Calculated properties

[HSE06+D3(BJ)] CuRuBr6 [C2/m]: net magnetization = 0.38 μ_B/atom
[GGA-PBEsol] (010)-oriented Fe2HfSi2 surface [Pbcm], 10.4 Å thick layer (remark: doubtful): net magnetization = 0.18 μ_B/atom
[r²SCAN] EuHBr [P4/nmm], (100) surface, 8.1 Å film: net magnetization = 2.33 μ_B/atom
[HSE] (101)-oriented Hf3FeRh2 surface [P4/mmm], 11.9 Å thick layer: net magnetization = 0.24 μ_B/atom
[GGA-PBEsol] (010)-oriented Co6Ga5Ge surface [Cmmm], 12.1 Å thick layer: net magnetization = 0.00 μ_B/atom
[r²SCAN] Sr2Co3O5 [Immm]: net magnetization = 0.77 μ_B/atom
[GGA-PBEsol] Eu2PI [R-3m]: net magnetization = 3.49 μ_B/atom
[HSE] MnAs2F12 [P-1], 2D form, layer count 1: net magnetization = 0.33 μ_B/atom
[GGA-PBEsol] CsUAuTe3 [Cmcm]: net magnetization = 0.33 μ_B/atom
[r²SCAN] CrPtNi6 [Fmmm]: net magnetization = 0.96 μ_B/atom
[GGA-PBEsol] CoAuIn [P3m1]: net magnetization = 0.32 μ_B/atom
[GGA-PBEsol] (110)-oriented FePt2 surface [I4/mmm], 9.6 Å thick layer: net magnetization = 1.24 μ_B/atom
[r2SCAN+rVV10] (001)-oriented BaCrS2 surface [P4/nmm], 9.0 Å thick layer: net magnetization = 1.00 μ_B/atom
[rVV10] HfV2SnS8 [Pm], 2D form, 2 monolayers: net magnetization = 0.17 μ_B/atom
[GGA-PBEsol] CoPt, (001) film, about 7 Å thick, with Pd for the outermost Pt: net magnetization = 1.04 μ_B/atom
[r²SCAN] Fe4Ir, (110)-oriented film, thickness ≈ 9 Å, indexed as {310} in the underlying cubic cell, Ru substituted for the outermost Fe: net magnetization = 2.23 μ_B/atom
[HSE] Co3Ag [P-6m2]: net magnetization = 1.43 μ_B/atom
[GGA-PBEsol] (11-20)-oriented CoCu surface [R-3m], 6.2 Å thick layer: net magnetization = 0.86 μ_B/atom
[r²SCAN] Sc2Mn2SiGe [Pmn2_1] (remark: not the ground state): net magnetization = 1.16 μ_B/atom
[HISS] MgVN2 [R-3m]: net magnetization = 0.25 μ_B/atom
[HSE] Fe2C (diiron carbide) [Pbcm], (010) slab, 9.7 Å thick layer: net magnetization = 1.54 μ_B/atom
[GGA-PBEsol] L12 Fe3Ni [Pm-3m]: net magnetization = 1.55 μ_B/atom
[GGA-PBEsol] Co5Rh2Ni [Cm]: net magnetization = 1.27 μ_B/atom
[r2SCAN+rVV10] CoNi3Cu2 [P4mm]: net magnetization = 0.63 μ_B/atom
[WC] CrMnAl2, (110)-oriented film, approximately 10 Å thick, with Ga on the outermost Al sites (remark: doubtful): net magnetization = 0.00 μ_B/atom
[r²SCAN] MnFe4PtNi2 [Cm]: net magnetization = 2.12 μ_B/atom
[r²SCAN] V3Rh7, (100)-oriented film, thickness ≈ 13 Å, indexed as {110} in the underlying cubic cell, Co substituted for the outermost Rh (remark: doubtful): net magnetization = 0.05 μ_B/atom
[DFT-LDA] Cs2TlMnCl6 [Fm-3m], (110) surface, 7.5 Å film: net magnetization = 0.40 μ_B/atom
[r2SCAN+rVV10] (001)-oriented Fe2Ir surface [C2/m], 5.8 Å thick layer: net magnetization = 2.41 μ_B/atom
[GGA-PBEsol] NiTeO4 [Imma], (110) surface, 8.5 Å film (remark: not the ground state; doubtful: the cell isn't fully relaxed): net magnetization = 0.17 μ_B/atom
[HISS] (110)-oriented BaVSn2F8 surface [P-1], 10.4 Å thick layer (remark: doubtful: the run may have ended in a false, metastable or unconverged electronic or spin state): net magnetization = 0.19 μ_B/atom
[r2SCAN+rVV10] Sc4Mn4Pb3Si [I4mm]: net magnetization = 1.26 μ_B/atom